Simulation summary

According to r²SCAN, Au4InSc2Zn (R-3m) has a (ρλ)_max (worst transport axis) of 13.0 ×10⁻¹⁶ Ω m². According to r²SCAN, Cu2IrS4 (Imma) has a (ρλ)_max (worst transport axis) of 36.4 ×10⁻¹⁶ Ω m².